According to scalar-relativistic PBE0, a pair of neutral Mg and Ba atoms in vacuum (lowest state found, referenced to the free atoms) (remark: not checked against measurements) has a V(r = 0.5 Å) of 1241.4 eV, a V(r = 0.6 Å) of 738.3 eV, a V(r = 0.7 Å) of 452.4 eV, a V(r = 0.8 Å) of 281.9 eV, a V(r = 0.9 Å) of 183.4 eV and a V(r = 1 Å) of 125.4 eV.
At the scalar-relativistic Hartree-Fock level, an isolated pair of neutral He and Zn atoms (lowest electronic state found, relative to the separate atoms) (remark: not checked against measurements) shows a V(r = 1.2 Å) of 6.168 eV, a V(r = 1.3 Å) of 4.460 eV, a V(r = 1.4 Å) of 3.329 eV, a V(r = 1.5 Å) of 2.549 eV, a V(r = 1.6 Å) of 1.990 eV and a V(r = 1.8 Å) of 1.252 eV.
At the scalar-relativistic PBE0 level, a pair of neutral Sn and Tl atoms in vacuum (lowest state found, referenced to the free atoms) (remark: not checked against measurements; lacks spin-orbit coupling, which matters here) shows a V(r = 2 Å) of 3.742 eV, a V(r = 2.2 Å) of 0.608 eV, a V(r = 2.4 Å) of -1.016 eV and a V(r = 2.6 Å) of -1.722 eV.
At the scalar-relativistic LDA level, a pair of neutral Hg and Tl atoms in vacuum (lowest state found, referenced to the free atoms) (remark: not checked against measurements) shows a V(r = 1 Å) of 402.8 eV and a V(r = 1.1 Å) of 259.5 eV.
At the scalar-relativistic Hartree-Fock level, a pair of neutral C and Re atoms in vacuum (lowest state found, referenced to the free atoms) (remark: not checked against measurements) shows a V(r = 0.2 Å) of 7127.4 eV, a V(r = 0.25 Å) of 4350.1 eV, a V(r = 0.3 Å) of 2840.4 eV, a V(r = 0.35 Å) of 1918.4 eV, a V(r = 0.4 Å) of 1327.6 eV and a V(r = 0.45 Å) of 943.3 eV.
At the scalar-relativistic ωB97M-V level, a pair of neutral C and O atoms in vacuum (lowest state found, referenced to the free atoms) (remark: not checked against measurements) shows a V(r = 0.05 Å) of 9977.3 eV, a V(r = 0.07 Å) of 6395.1 eV, a V(r = 0.1 Å) of 3845.0 eV, a V(r = 0.125 Å) of 2714.2 eV, a V(r = 0.15 Å) of 1994.7 eV and a V(r = 0.2 Å) of 1169.0 eV.
According to scalar-relativistic CCSD(T), a pair of neutral Ca and Kr atoms in vacuum (lowest state found, referenced to the free atoms) (remark: not checked against measurements) has a V(r = 2.8 Å) of 0.530 eV, a V(r = 3 Å) of 0.354 eV, a V(r = 3.25 Å) of 0.220 eV, a V(r = 3.5 Å) of 0.134 eV, a V(r = 3.75 Å) of 0.076 eV and a V(r = 4 Å) of 0.038 eV.
At the scalar-relativistic ωB97M-V level, an isolated pair of neutral Ru and Lu atoms (lowest electronic state found, relative to the separate atoms) (remark: not checked against measurements) shows a V(r = 0.8 Å) of 597.1 eV, a V(r = 0.9 Å) of 348.6 eV, a V(r = 1 Å) of 205.5 eV, a V(r = 1.1 Å) of 122.2 eV, a V(r = 1.2 Å) of 72.66 eV and a V(r = 1.3 Å) of 42.46 eV.
According to scalar-relativistic PBE0, a pair of neutral Cu and Hg atoms in vacuum (lowest state found, referenced to the free atoms) (remark: not checked against measurements) has a V(r = 0.8 Å) of 481.5 eV, a V(r = 0.9 Å) of 295.9 eV, a V(r = 1 Å) of 187.0 eV, a V(r = 1.1 Å) of 120.1 eV, a V(r = 1.2 Å) of 77.44 eV and a V(r = 1.3 Å) of 49.74 eV.
According to scalar-relativistic r2SCAN, an isolated pair of neutral As and Y atoms (lowest electronic state found, relative to the separate atoms) (remark: not checked against measurements) has a V(r = 0.7 Å) of 625.5 eV, a V(r = 0.8 Å) of 378.9 eV, a V(r = 0.9 Å) of 242.1 eV, a V(r = 1 Å) of 159.1 eV, a V(r = 1.1 Å) of 105.5 eV and a V(r = 1.2 Å) of 69.73 eV.
According to scalar-relativistic LDA, a pair of neutral As and Se atoms in vacuum (lowest state found, referenced to the free atoms) (remark: not checked against measurements) has a V(r = 0.6 Å) of 1006.9 eV, a V(r = 0.7 Å) of 562.5 eV, a V(r = 0.8 Å) of 321.7 eV, a V(r = 0.9 Å) of 193.8 eV, a V(r = 1 Å) of 121.4 eV and a V(r = 1.1 Å) of 77.33 eV.
According to scalar-relativistic LDA, a pair of neutral Ag and Ta atoms in vacuum (lowest state found, referenced to the free atoms) (remark: not checked against measurements; lacks spin-orbit coupling, which matters here) has a V(r = 1.1 Å) of 148.7 eV, a V(r = 1.2 Å) of 93.27 eV, a V(r = 1.3 Å) of 58.52 eV, a V(r = 1.4 Å) of 36.59 eV, a V(r = 1.5 Å) of 22.65 eV and a V(r = 1.6 Å) of 13.72 eV.
At the scalar-relativistic MP2 level, a pair of neutral Mn and La atoms in vacuum (lowest state found, referenced to the free atoms) (remark: not checked against measurements) shows a V(r = 0.4 Å) of 4097.4 eV, a V(r = 0.45 Å) of 2915.6 eV, a V(r = 0.5 Å) of 2077.8 eV, a V(r = 0.6 Å) of 1117.7 eV, a V(r = 0.7 Å) of 650.3 eV and a V(r = 0.8 Å) of 389.2 eV.
According to scalar-relativistic PBE0, an isolated pair of neutral Ar atoms (lowest electronic state found, relative to the separate atoms) (remark: the same calculation in r2SCAN missed its lab check on noble gases' repulsion below 80 eV) has a V(r = 0.45 Å) of 1031.9 eV, a V(r = 0.5 Å) of 781.9 eV, a V(r = 0.6 Å) of 483.1 eV, a V(r = 0.7 Å) of 321.7 eV, a V(r = 0.8 Å) of 215.7 eV and a V(r = 0.9 Å) of 142.6 eV.
At the scalar-relativistic MP2 level, a pair of neutral Mg and In atoms in vacuum (lowest state found, referenced to the free atoms) (remark: not checked against measurements) shows a V(r = 0.2 Å) of 10559.8 eV, a V(r = 0.25 Å) of 6492.9 eV, a V(r = 0.3 Å) of 4292.4 eV, a V(r = 0.35 Å) of 2996.6 eV, a V(r = 0.4 Å) of 2135.5 eV and a V(r = 0.45 Å) of 1536.1 eV.
At the scalar-relativistic Hartree-Fock level, a pair of neutral Be and Au atoms in vacuum (lowest state found, referenced to the free atoms) (remark: not checked against measurements) shows a V(r = 0.15 Å) of 9142.3 eV, a V(r = 0.2 Å) of 5054.5 eV, a V(r = 0.25 Å) of 3107.8 eV, a V(r = 0.3 Å) of 2048.7 eV, a V(r = 0.35 Å) of 1400.4 eV and a V(r = 0.4 Å) of 980.2 eV.